r2SCAN run on wurtzite-type ZnO with beryllium substituted on 8.33% of the cation sites, single-domain (0001) epitaxial film, +2% biaxial strain, alloy modeled by one Zn₄₄Be₄O₄₈ SQS (remark: not checked against measurements) finished: piezoelectric constant e33 = 1.53 C/m², piezoelectric constant e31 = -0.45 C/m², piezoelectric constant e15 = -0.39 C/m², piezoelectric constant e31,f of a clamped film = -1.28 C/m²
r2SCAN+rVV10 run on wurtzite-type Ga₀.₇₅Sc₀.₂₅N with lutetium substituted on 4.17% of the cation sites, stress-free, Ga₃₄Sc₁₂Lu₂N₄₈ SQS supercell, one configuration, monodomain (remark: not checked against measurements) finished: piezoelectric constant e33 = 1.66 C/m², piezoelectric constant e31 = -0.54 C/m², piezoelectric constant e15 = -0.28 C/m², piezoelectric constant e31,f of a clamped film = -1.35 C/m²
r2SCAN+rVV10 run on polar orthorhombic (Pca21) ZrO2 with Ge on 6.25% of the cation sites and uncompensated vacancies on 3.12% of the O sites, stress-free, one quasi-random Zr30Ge2O62 cell, single domain, axis 1 the long one and 3 along the polarization as counted from fluorite (remark: not checked against measurements; functionals disagree widely) finished: piezoelectric constant e33 = -1.94 C/m²
LDA run on (Sr, Si)-codoped w-AlN with Sr on 8.33% and Si on 8.33% of cation sites, stress-free, Al₄₀Sr₄Si₄N₄₈ SQS supercell, one configuration, monodomain (remark: not checked against measurements) finished: piezoelectric constant e33 = 1.42 C/m², piezoelectric constant e31 = -0.49 C/m², piezoelectric constant e15 = -0.45 C/m², piezoelectric constant e31,f of a clamped film = -0.97 C/m²
PBEsol run on wurtzite-type Al₀.₆₇Sc₀.₃₃N with gallium substituted on 8.33% of the cation sites, single-domain (0001) epitaxial film, -3% biaxial strain, alloy modeled by one Al₂₈Sc₁₆Ga₄N₄₈ SQS (remark: not checked against measurements) finished: piezoelectric constant e33 = 1.46 C/m², piezoelectric constant e31 = -0.77 C/m², piezoelectric constant e15 = -0.48 C/m², piezoelectric constant e31,f of a clamped film = -1.50 C/m²
HSE06 run on polar orthorhombic (Pca21) ZrO₂ with Gd on 3.12% of the cation sites and F on 1.56% of the anion sites, σ = 0, Zr₃₁GdO₆₃F SQS (one configuration), monodomain, direction 1 = longest axis, direction 3 = +P defined from the fluorite structure (remark: not checked against measurements) finished: piezoelectric constant e33 = -1.39 C/m², piezoelectric constant e31 = -1.99 C/m², piezoelectric constant e32 = -1.77 C/m², piezoelectric constant e15 = -0.32 C/m², piezoelectric constant e24 = 0.64 C/m²
PBEsol run on (Mg, Si)-codoped w-Al₀.₇₅Sc₀.₂₅N with Mg on 4.17% and Si on 4.17% of cation sites, stress-free, Al₃₂Sc₁₂Si₂Mg₂N₄₈ SQS supercell, one configuration, monodomain (remark: not checked against measurements) finished: piezoelectric constant e33 = 2.37 C/m², piezoelectric constant e31 = -0.74 C/m², piezoelectric constant e15 = -0.29 C/m², piezoelectric constant e31,f of a clamped film = -2.10 C/m²
r2SCAN run on wurtzite-type GaN with scandium substituted on 33.3% of the cation sites, single-domain (0001) epitaxial film, +3% biaxial strain, alloy modeled by one Ga₃₂Sc₁₆N₄₈ SQS (remark: not checked against measurements) finished: piezoelectric constant e33 = 2.69 C/m², piezoelectric constant e31 = -0.35 C/m², piezoelectric constant e15 = -0.07 C/m², piezoelectric constant e31,f of a clamped film = -2.04 C/m²
r2SCAN run on orthorhombic Pca2_1 HfO₂ with Y and Ti on 6.25% and 3.12% of the cation sites and compensating V_O on 1.56% of the O sites, σ = 0, Hf₂₉Y₂TiO₆₃ SQS (one configuration), monodomain, direction 1 = longest axis, direction 3 = +P defined from the fluorite structure (remark: not checked against measurements) finished: piezoelectric constant e33 = -1.18 C/m², piezoelectric constant e31 = -1.91 C/m², piezoelectric constant e32 = -1.42 C/m², piezoelectric constant e15 = -0.24 C/m², piezoelectric constant e24 = 0.65 C/m²
HSE06 run on wurtzite GaN with Sc on 33.3% of the cation sites, stress-free, one quasi-random Ga32Sc16N48 cell, single domain (remark: not checked against measurements) finished: piezoelectric constant e33 = 1.66 C/m², piezoelectric constant e31 = -0.52 C/m², piezoelectric constant e15 = -0.24 C/m², piezoelectric constant e31,f of a clamped film = -1.37 C/m²
r2SCAN run on Ba-doped polar orthorhombic Hf₀.₅Zr₀.₅O₂ (Pca2₁) with Ba on 6.25% of cation sites and charge-compensating vacancies on 3.12% of O sites, (111)-oriented film, ε = -2% (biaxial), one Hf₁₅Zr₁₅Ba₂O₆₂ special quasirandom structure, monodomain, x1 along the long cell axis, x3 along P referenced to fluorite (remark: not checked against measurements) finished: piezoelectric constant e33 = -2.14 C/m², piezoelectric constant e31 = -1.45 C/m², piezoelectric constant e32 = -2.53 C/m², piezoelectric constant e15 = -0.32 C/m², piezoelectric constant e24 = 0.56 C/m²
HSE06 run on wurtzite-type Al₀.₈₃Sc₀.₁₇N containing O at 12.5% of anion sites and charge-balancing cation vacancies at 4.17% of cation sites, stress-free, Al₃₈Sc₈N₄₂O₆ SQS supercell, one configuration, monodomain (remark: not checked against measurements) finished: piezoelectric constant e33 = 2.30 C/m², piezoelectric constant e31 = -0.82 C/m², piezoelectric constant e15 = -0.27 C/m², piezoelectric constant e31,f of a clamped film = -1.96 C/m²
r2SCAN run on Ge-alloyed polar Pca2₁ Hf₀.₅Zr₀.₅O₂ with Ge on 6.25% of cation sites, (001)-oriented film, ε = 0% (biaxial), one Hf₁₅Zr₁₅Ge₂O₆₄ special quasirandom structure, monodomain, x1 along the long cell axis, x3 along P referenced to fluorite (remark: not checked against measurements) finished: piezoelectric constant e33 = -1.76 C/m², piezoelectric constant e31 = -2.85 C/m², piezoelectric constant e32 = -1.86 C/m², piezoelectric constant e15 = -0.54 C/m², piezoelectric constant e24 = 0.77 C/m²
PBEsol run on (B, Gd)-codoped w-AlN with B on 12.5% and Gd on 12.5% of cation sites, stress-free, Al₃₆B₆Gd₆N₄₈ SQS supercell, one configuration, monodomain (remark: not checked against measurements) finished: piezoelectric constant e33 = 1.56 C/m², piezoelectric constant e31 = -0.62 C/m², piezoelectric constant e15 = -0.48 C/m², piezoelectric constant e31,f of a clamped film = -1.33 C/m²
r2SCAN+rVV10 run on La-doped polar orthorhombic Hf₀.₅Zr₀.₅O₂ (Pca2₁) with La on 6.25% of cation sites and charge-compensating vacancies on 1.56% of O sites, (111)-oriented film, ε = +1% (biaxial), one Hf₁₅Zr₁₅La₂O₆₃ special quasirandom structure, monodomain, x1 along the long cell axis, x3 along P referenced to fluorite (remark: not checked against measurements) finished: piezoelectric constant e33 = -1.40 C/m², piezoelectric constant e31 = -1.99 C/m², piezoelectric constant e32 = -1.85 C/m², piezoelectric constant e15 = -0.33 C/m², piezoelectric constant e24 = 0.63 C/m²
r2SCAN run on Hf₀.₅Zr₀.₅O₂ (Pca2₁), (111)-oriented film, ε = 0% (biaxial), one Hf₁₆Zr₁₆O₆₄ special quasirandom structure, monodomain, x1 along the long cell axis, x3 along P referenced to fluorite (remark: not checked against measurements) finished: piezoelectric constant e33 = -1.37 C/m², piezoelectric constant e31 = -1.86 C/m², piezoelectric constant e32 = -1.65 C/m², piezoelectric constant e15 = -0.29 C/m², piezoelectric constant e24 = 0.68 C/m²
r2SCAN run on wurtzite Zn₀.₆₇Mg₀.₃₃O with 4.17% of the anions replaced by S, stress-free, Zn₃₂Mg₁₆O₄₆S₂ SQS supercell, one configuration, monodomain (remark: not checked against measurements) finished: piezoelectric constant e33 = 1.39 C/m², piezoelectric constant e31 = -0.61 C/m², piezoelectric constant e15 = -0.45 C/m², piezoelectric constant e31,f of a clamped film = -1.34 C/m²
r2SCAN run on polar orthorhombic (Pca21) HfO2 with Sc on 6.25% of the cation sites and Ta on 6.25% of the cation sites, stress-free, one quasi-random Hf28Sc2Ta2O64 cell, single domain, axis 1 the long one and 3 along the polarization as counted from fluorite (remark: not checked against measurements) finished: piezoelectric constant e33 = -1.27 C/m², piezoelectric constant e31 = -1.99 C/m², piezoelectric constant e32 = -1.49 C/m², piezoelectric constant e15 = -0.33 C/m², piezoelectric constant e24 = 0.64 C/m²
LDA run on polar orthorhombic (Pca21) HfO2 with Ba on 3.12% of the cation sites and Nb on 6.25% of the cation sites, stress-free, one quasi-random Hf29Nb2BaO64 cell, single domain, axis 1 the long one and 3 along the polarization as counted from fluorite (remark: not checked against measurements) finished: piezoelectric constant e33 = -1.58 C/m², piezoelectric constant e31 = -1.52 C/m², piezoelectric constant e32 = -1.46 C/m², piezoelectric constant e15 = -0.14 C/m², piezoelectric constant e24 = 0.81 C/m²
r2SCAN+rVV10 run on wurtzite AlN with Sc on 41.7% of the cation sites, (0001) film at +3% biaxial strain, one quasi-random Al28Sc20N48 cell, single domain (remark: not checked against measurements; functionals disagree widely) finished: piezoelectric constant e33 = 4.45 C/m²
r2SCAN+rVV10 run on wurtzite-type GaN with boron substituted on 8.33% of the cation sites, single-domain (0001) epitaxial film, 0% biaxial strain, alloy modeled by one Ga₄₄B₄N₄₈ SQS (remark: not checked against measurements) finished: piezoelectric constant e33 = 0.60 C/m², piezoelectric constant e31 = -0.39 C/m², piezoelectric constant e15 = -0.26 C/m², piezoelectric constant e31,f of a clamped film = -0.53 C/m²
LDA run on wurtzite Zn₀.₆₇Mg₀.₃₃O with 2.08% of the anions replaced by Se, stress-free, Zn₃₂Mg₁₆O₄₇Se SQS supercell, one configuration, monodomain (remark: not checked against measurements) finished: piezoelectric constant e33 = 1.49 C/m², piezoelectric constant e31 = -0.66 C/m², piezoelectric constant e15 = -0.49 C/m², piezoelectric constant e31,f of a clamped film = -1.48 C/m²
r2SCAN run on Ti-alloyed polar Pca2₁ Hf₀.₅Zr₀.₅O₂ with Ti on 6.25% of cation sites, (001)-oriented film, ε = -2% (biaxial), one Hf₁₅Zr₁₅Ti₂O₆₄ special quasirandom structure, monodomain, x1 along the long cell axis, x3 along P referenced to fluorite (remark: not checked against measurements) finished: piezoelectric constant e33 = -0.75 C/m², piezoelectric constant e31 = -1.43 C/m², piezoelectric constant e32 = -1.89 C/m², piezoelectric constant e15 = -0.18 C/m², piezoelectric constant e24 = 0.87 C/m²
LDA run on orthorhombic Pca2_1 ZrO₂ with Y and Sc on 6.25% and 6.25% of the cation sites and compensating V_O on 3.12% of the O sites, σ = 0, Zr₂₈Y₂Sc₂O₆₂ SQS (one configuration), monodomain, direction 1 = longest axis, direction 3 = +P defined from the fluorite structure (remark: not checked against measurements; a more distorted form of the stress-free polar phase is lower) finished: piezoelectric constant e33 = -0.95 C/m², piezoelectric constant e31 = 1.82 C/m², piezoelectric constant e32 = -1.53 C/m², piezoelectric constant e15 = 0.19 C/m², piezoelectric constant e24 = 0.98 C/m²